In2CuCa in Cmcm, at 2 GPa; r2SCAN; theoretical band gap Eg 0.0 eV
CdHgS2 in P-4m2; HSE06; theoretical band gap Eg 1.0 eV
Lu2Se3 in P2_1/m; r2SCAN; theoretical band gap Eg 1.2 eV
SnHgCuAgTe4 in I-4; r2SCAN; length of lattice vector a 6.404 angstrom; lattice parameter c 12.50 angstrom; mass density 6.484 g/cm³; average nearest-neighbor distance ⟨dNN⟩ 2.662 angstrom; minimum distance from Ag to its nearest neighbors 2.780 angstrom; maximum first-shell bond length around silver 2.780 angstrom
InLiS2 in P-4m2; r2SCAN; E_f -1.1 eV/atom
CoIrTiGe in I-4m2; LDA; volume per atom 13 Å³/atom
BaSi2 in P6/mmm, -1% uniaxial strain along [11-20]; BEEF-vdW; lowest zone-centre optic mode frequency (negative when imaginary) -68.05 cm^-1
RuCuNiAl3 in P3m1; PBEsol; single-crystal elastic constant C33 324.5 GPa; single-crystal elastic constant C44 38.30 GPa; Drude ħω_p (rms average over x, y and z) 5.333 eV; basal-plane Drude plasma energy ħω_p 5.330 eV; Drude plasma energy ħω_p along the c axis 5.340 eV; directionally averaged resistivity–mean free path product 9.511 10⁻¹⁶ Ω m²
Ag2Sr2AsPO8 in Amm2, -2% uniaxial strain along [010]; PBEsol; lowest zone-centre optic mode frequency (negative when imaginary) 35.11 cm^-1; direction-averaged optical dielectric constant 3.698; static refractive index n(0) averaged over directions 1.923
MoV3S5Se3 in P3m1; r2SCAN+D3(BJ); E_f -1.0 eV/atom
Ga3Ag3S3Te2Se in P31m; r2SCAN+D3(BJ) (remark: without LO-TO splitting); ω_max(Γ) 310 cm^-1
Heusler InCu2Y; LDA; N(E) within ~0.2 eV of EF 0.331 states/eV per atom; mean carrier speed at the Fermi energy 6.865 10⁵ m/s
monoclinic InSe in C2/m, +3.38% shear strain between [010] and [100]; r2SCAN+D3(BJ); theoretical smallest direct gap 1.603 eV [measured: unstrained InSe (rhombohedral, R3m): smallest direct gap 1.35 eV]
InCd3Rh2 in Fmmm; PBEsol; E_f -0.2 eV/atom
Ba2SnPbO6 in C2/m, -2% uniaxial strain along [100]; DD-r2SCANH; theoretical smallest direct gap 2.115 eV
CaBaOS in P6_3mc; SevenNet-l3i5 (machine-learned potential); E_f -2.3 eV/atom